Computed values

Task: estimate the HSE06+D3(BJ) result for YGaSe3 in R3m.
Answer: electron effective mass 0.17 electron masses

Task: estimate the M08-HX result for GaAl3SbAs3 in R3m (-1.2% uniaxial deformation along [1-100]).
Answer: calculated smallest direct gap 3.729 eV